formula	case	theory	remark	result
zinc-blende ZnS(110) with a monolayer of H2S (one per top-layer Zn) that is one-third dissociated to SH and H	surface S atom (bonded to 2 H, and to Hf of the adsorbate; donating an H bond to S; 1.6 Å above the adsorbate-free surface's top heavy atom) beside reacted HfCl4 (turned into Cl4H2HfS (with H2S from the slab, on S and Zn)), surface coverage 0.82 nm⁻²	HSE06 ΔSCF on r2SCAN+rVV10 geometries	its lab check passed, but had no case like this; the surface is metastable, as it has a lower form; other products may be lower	EB(S 2p3/2) (adsorbate-free surface E_vac = 0, calibrated to one experimental line) 168.74 eV; S 2p3/2 chemical shift referenced to the substrate's own S 2p3/2 line 2.38 eV
atomic Si adsorbed on Si-terminated NbSi2(10-12) precovered with 13.7 Si per nm²	A = 1.53 nm²	rev-vdW-DF2	the surface itself rearranges; the layer has a lower arrangement that the search missed	total net Bader charge summed over the adsorbate atoms 0.22 e; ΔΦ_ads 0.03 eV; highest harmonic wavenumber of the adsorbate 263 cm-1